AgIn$_{2}$ (space group Fm$\bar{3}$m) by HSE12s => calculated electronic band gap 0.00 eV; vs observed: AgIn2 (C16, I4/mcm): band gap 0 eV (a metal, no gap)
Mg$_{2}$Pd$_{3}$Sb (space group P$\bar{3}$m1) by HSEsol => calculated electronic band gap 0.00 eV
GeIn$_{2}$Te$_{4}$ (space group R3m) by HSE12+SOC => calculated electronic band gap 0.00 eV
Zr$_{2}$TaNbGe$_{2}$ (space group Immm) by PBEsol+DMFT => calculated electronic band gap 0.00 eV
Fr2MoCuI6 (space group Fm-3m) by DFT (PBEsol) (remark: not the ground state) => calculated electronic band gap 0.00 eV
Ir2CuSn (space group Fm-3m) by hybrid DFT (HSE06) => calculated electronic band gap 0.00 eV
Mg$_{2}$Zn$_{2}$S$_{3}$Se (space group P3m1), uniaxial strain ε = +2% along [11$\bar{2}$0] by HSE12s => calculated electronic band gap 3.00 eV
TiHf$_{4}$ (space group R$\bar{3}$m), at the lattice parameters of TiTa$_{4}$ by DFT (LDA) => calculated electronic band gap 0.00 eV
SrMgCdN$_{2}$ (space group I4mm), at the lattice parameters of SrMgZnN$_{2}$ by HSE12s => calculated electronic band gap 1.11 eV
Al2TeSSe (space group Cc) by LAK => calculated electronic band gap 3.10 eV
MgIn2SeS3 (space group P1), +3.6% uniaxial strain along [100], other dimensions held by r2SCAN0+SOC => calculated electronic band gap 3.58 eV
Ca$_{3}$SeC$_{3}$ (space group P$\bar{6}$m2) by DD-RSH-CAM => calculated electronic band gap 2.36 eV